First-principles data

Cu (copper) in Fm-3m, no. 225, solute Pt on the (111) surface, platinum coverage of one atom per 7.6 Å of step, on unreconstructed vicinal (332) with terraces of width 11.7 Å and close-packed B steps exposing triangular microfacets
functional: r2SCAN+rVV10 on rescaled PBEsol geometries
remark: this method missed its lab check; the binding is too near zero to tell its sign
step-edge binding energy Eb (most favourable terrace site to most favourable step site, positive for attraction to the step): 0.03 eV
change in step energy per unit length on moving Pt from the terrace to the step: -4 meV/Å
log₁₀ of the step/terrace Boltzmann population ratio per site at 25 °C (lowest-energy site of each, dilute limit): 0.6
log₁₀ of the step/terrace Boltzmann population ratio per site at 200 °C (lowest-energy site of each, dilute limit): 0.4
log₁₀ of the step/terrace Boltzmann population ratio per site at 400 °C (lowest-energy site of each, dilute limit): 0.2